First-principles data

Formula  Space group  Case  Method  E_strain [meV/atom]  ⟨σ_∥⟩ (tension positive) [GPa]
intermetallic FePt2Ni  P4/mmm, No. 123  -0.5% biaxial strain in the (001) plane  EAM (force field)  0.245  -0.630